Simulation summary

| crystal | space group | functional | N(E) within ~0.2 eV of EF [states/eV per atom] |
|---|---|---|---|
| Sc3C2 | R-3m | DFT-LDA | 0.378 |